Calculated properties

crystal  symmetry  system  functional  remark  result  lab value
CuAl$_4$  C2/m  -  GGA-PBE  -  shortest distance between two atoms 2.670 Å  -
CsKAgSbCl$_6$  F-43m  -  GGA-PBEsol  doubtful: it includes the strain energy of another functional's geometry  energy of mixing from Cs2AgSbCl6 and K2AgSbCl6 in the Fm-3m structure 0.388 meV/atom  -
TiSnSSe$_3$  Pm  -  LDA  -  density of states within about 0.4 eV of the Fermi level 0.319 states/eV per atom  -
zinc-blende AlAs  F-43m  neutral Al vacancy, 32-atom cell  PBEsol+D3(BJ)  doubtful: the moment doesn't fit the electron count, so bands are partly filled on this k-mesh  theoretical widest gap near the Fermi level 1.154 eV; theoretical gap between filled and empty levels 0.000 eV  undoped AlAs (cubic, F-43m): band gap = 2.16 eV (indirect)
In$_2$AlSb$_3$  P3m1  (11-20) face, 6.8 Å slab  GGA-PBEsol  -  mean distance to the nearest neighbour 2.738 Å; distance between the film's outermost nuclei 5.203 Å; shortest distance between two atoms 2.639 Å  -
CaHfNi$_2$C$_2$  P-4m2  neutral antisite nickel on the carbon sublattice, 24-site supercell  GGA-PBE  -  density of states within about 0.4 eV of the Fermi level 0.535 states/eV per atom  -
alpha-WSi$_2$  -  arsenic-on-silicon substitution, 1 in every 18 substituted  GGA-PBEsol  -  density of states within about 0.4 eV of the Fermi level 0.160 states/eV per atom  -
Cs$_3$P$_2$Cl$_9$  P-3m1  neutral cesium vacancy (site 2 of 2), 28-site supercell  r²SCAN  -  mean outward shift of the defect site's first shell of neighbours -0.048 Å; largest shift of a host atom 0.172 Å  -
Al  Fm-3m  (001) face, 22.1 Å slab  GGA-PBEsol  -  surface energy 1.15 J/m2  Al (fcc, Fm-3m): mean surface energy = 1.1 J/m²
MnCo$_3$O$_4$  C2/m  -  GGA-PBEsol  -  lattice constant a 5.503 Å; lattice constant b 9.860 Å; lattice constant c 2.797 Å  -
Na$_4$Se$_5$S  Cm  -  r2SCAN+rVV10  -  formation energy -0.79 eV/atom  -
rock-salt PbSe  Fm-3m  (001) surface, 15.5 Å film  SevenNet-l3i5 (machine-learned potential)  -  surface energy 0.18 J/m2  -